Computed values

formula; symmetry; case; theory; remark; γ_surf [J/m^2]
CaMg2Sb2; Fdd2, no. 43; (010) surface; r²SCAN+rVV10; -; 0.66
Sc12C5S7; P-31m, no. 162; (2-1-12) surface; r2SCAN; -; 1.45
Ti2Sn3O10; Pca21, no. 29; (130) surface; r2SCAN; -; 1.41
Sc4Se3S; P-3m1, no. 164; (10-10) surface; r2SCAN; -; 0.79
rhombohedral LaFeO3; R-3c; (01-18) surface; r2SCAN; -; 1.26
Hg2Sn17; Fd-3m, no. 227; (100) surface; r²SCAN+rVV10; -; 0.69
KTlBaZn2Si2Te8; P222, no. 16; (100) surface; r2SCAN; -; 0.22
Na2InAlSn4; P21; (110) surface; r²SCAN+rVV10; may be polar; 0.70
OsS2; Pnnm; (101) surface; r2SCAN; -; 1.27
ScCuBe4; Cmmm, no. 65; (110) surface; PBEsol; -; 2.19
ZnWN2; P63/mmc, no. 194; (0001) surface; r2SCAN; -; 1.51
U2V2C3; C2/m, no. 12; (001) surface; r2SCAN; -; 2.03
TiSnF6; Cc, no. 9; (101) surface; r2SCAN; -; 0.26
RbTiF5; Imma; (010) surface; r2SCAN; -; 0.19
Ta6Zn7; R-3m, no. 166; (01-12) surface; r2SCAN; -; 2.39
Lu3As2Se; Immm, no. 71; (105) surface; r2SCAN; -; 0.92